First-principles data

According to transition-state theory on r2SCAN+rVV10, the reaction N-H* + HfCp(NMe2)3 → N-Hf(C5H5)(NMe2)2* + HNMe2 (HfCp(NMe2)3 = (cyclopentadienyl)tris(dimethylamido)hafnium) at a full inhibitor layer of butyltrihydroxysilane (bound by Si(nBu)(OH)3 + NH2* → SiC4H11O3* + NH3; 3.4 per nm²), less one molecule per cell, on a-Si3N4 with an areal density of 4.3 per nm² for NH2 and 4.3 per nm² for NH (A = 1.16 nm², P = 10 Pa) (remark: not checked against measurements; an unconfirmed saddle; its edge-sharing tetrahedra may be unusually reactive; one patch of a glass that a learned potential made; the reference layer relaxed to a lower form; the slab has a lower form; with estimated vibrations) has a log10 of the frequency factor for reaction of the adsorbed molecule in s⁻¹ at 250 °C of 11.0 and a log10 of the rate constant from the adsorbed state in s⁻¹ at 250 °C of -9.6.

At the transition-state theory on r2SCAN+rVV10 level, the reaction APTES → Si(OEt)2(C3H8N)* + OEt* (APTES = (3-aminopropyl)triethoxysilane) on bare ruthenium(0001) (A = 1.01 nm², P = 10 Pa) (remark: this method missed its lab check on sticking probabilities; crowded by its periodic images) shows a log10 of the frequency factor for reaction of the adsorbed molecule in s⁻¹ at 250 °C of 10.8 and a log10 of the rate constant from the adsorbed state in s⁻¹ at 250 °C of 10.6.